* MnLaSbO (P4/nmm, #129), (101) facet, outermost layer Sb, subsurface MnO: DFT-r2SCAN surface energy 0.89 J/m2
* titanium oxide sulfate (Pnma, #62), (001) facet, outermost layer O, subsurface Ti: DFT-r2SCAN surface energy 1.07 J/m2
* Pt5Ni (P4/mmm, #123), (100) facet, outermost layer a half-occupied layer of NiPt2, subsurface 3 Pt: DFT-r2SCAN surface energy 2.03 J/m2
* Ti3K4S14 (C2/c, #15), (11-1) facet, outermost layer K, subsurface S: DFT-r2SCAN surface energy 0.21 J/m2
* Pd5Sc4Ca (P4/mmm, #123), (001) facet, outermost layer a half-occupied layer of Ca, subsurface Pd: DFT-r2SCAN surface energy 0.99 J/m2
* calcite-type AlBO3 (R-3c), (10-14) surface, ending in O over AlBO: DFT-r2SCAN surface energy 1.07 J/m2
* Fe2Ba3O6 (I4/mmm, #139), (103) facet, outermost layer Ba, subsurface O: r2SCAN+U surface energy 0.95 J/m2
* Ag3AsSe3 (R3c, #161), (11-20) facet, outermost layer Ag, subsurface AgSe: DFT-r2SCAN surface energy 0.28 J/m2
* BaGeO3 (P212121), (100) surface, ending in Ge over Ba2O6: DFT-r2SCAN surface energy 0.84 J/m2
* PtRhMg2 (Fm-3m, #225), (100) facet, outermost layer a half-occupied layer of RhPt, subsurface 2 Mg: DFT-r2SCAN surface energy 2.01 J/m2
* InPd6Mn (P4/mmm, #123), (112) facet, outermost layer InPd6Mn, subsurface InPd6Mn: DFT-r2SCAN surface energy 1.37 J/m2
* gamma-dinickel orthosilicate, (100) facet, outermost layer a half-occupied layer of Ni2O4, subsurface Si, Ni2O4, Si, Ni2O4, Si, Ni2O4 and Si: r2SCAN+U surface energy 1.62 J/m2
* Al2Tm3 (P4_2/mnm, #136), (100) facet, outermost layer a half-occupied layer of Tm, subsurface 2 Al: DFT-r2SCAN surface energy 1.29 J/m2
* Os3Eu2B5 (C2, #5), (100) facet, outermost layer Eu, subsurface B: DFT-r2SCAN surface energy 1.50 J/m2
* La2Se2S (Cmc2_1, #36), (100) facet, outermost layer La2Se2S, subsurface La2Se2S: r2SCAN+rVV10 surface energy 0.89 J/m2
* TeSe2 (R-3m, #166), (01-18) facet, outermost layer Se, subsurface Te: r2SCAN+rVV10 surface energy 0.27 J/m2
* SrCuO4 (P-1, #2), (100) facet, outermost layer O, subsurface O, O and Sr: DFT-r2SCAN surface energy 0.47 J/m2
* chromium(IV) oxide (Pnma, #62), (001) facet, outermost layer 2 O, subsurface Cr: DFT-r2SCAN surface energy 0.80 J/m2
* Ba2F5 (Ibam), (110) surface, ending in F over Ba: DFT-r2SCAN surface energy 0.43 J/m2
* GaLa2N3 (C2/c, #15), (010) facet, outermost layer a half-occupied layer of Ga4N2, subsurface La2N3: DFT-r2SCAN surface energy 1.14 J/m2
* SrMg3Ga (P21/m), (100) surface, ending in Mg over Sr: DFT-r2SCAN surface energy 0.65 J/m2
* Ni2P2O7 (C2/m), (010) surface, ending in Ni over 2 O: r2SCAN+U surface energy 0.86 J/m2
* gamma-indium sesquiselenide, (10-10) facet, outermost layer Se, subsurface In2Se3: r2SCAN+rVV10 surface energy 0.49 J/m2
* C8H12MnN10O2 (Cc), (010) surface, ending in H over H, H, H, 2 C, NH, N (out of ON2), C, C, H, N, ON (out of ON2), N, Mn and H: r2SCAN+rVV10 surface energy 0.39 J/m2
* Ir2LaB2 (Fddd, #70), (111) facet, outermost layer La, subsurface B: DFT-r2SCAN surface energy 1.44 J/m2
* La2O2Se (P-3m1), (01-11) surface, ending in O over La: DFT-r2SCAN surface energy 0.56 J/m2
* Sr2CuFeO3S (P4/nmm), (101) surface, ending in O over Fe: DFT-r2SCAN surface energy 0.90 J/m2
* chalcopyrite BeGeP2, (101) facet, outermost layer a half-occupied layer of P, subsurface Be: DFT-r2SCAN surface energy 1.31 J/m2
* RhEuSi3 (I4mm, #107), (100) facet, outermost layer RhEuSi3, subsurface RhEuSi3: DFT-r2SCAN surface energy 1.17 J/m2
* Y4Ni6Al23 (C2/m), (001) surface, ending in Al over Al and Al: DFT-r2SCAN surface energy 1.37 J/m2
* A15 IrMo3, (110) facet, outermost layer a half-occupied layer of Mo, subsurface Mo and Ir: DFT-r2SCAN surface energy 3.05 J/m2
* Mo2PrTlO8 (P4/nnc, #126), (112) facet, outermost layer O, subsurface O and O: DFT-r2SCAN surface energy 0.44 J/m2